First-principles data

- the reaction H2O* → OH* + H* on Ru(0001) precovered with 1.9 (EtCp) per nm², 1.59 nm² cell: harmonic transition-state theory on rev-vdW-DF2 (remark: this method missed its lab check on clean surfaces' barriers; any barrier to entering the layer is left out) log10 of the reaction probability per collision from the gas (300 °C, if the layer doesn't block it) -2.7
- CH3OH* dissociation to CH2OH* and H* on the Mo(110) surface at a Cp precoverage of 2.3 nm⁻², surface cell area 1.75 nm²: harmonic transition-state theory on rev-vdW-DF2 (remark: this method missed its lab check on clean surfaces' barriers; any barrier to entering the layer is left out) log10 of the reaction probability per collision from the gas (300 °C, if the layer doesn't block it) -3.2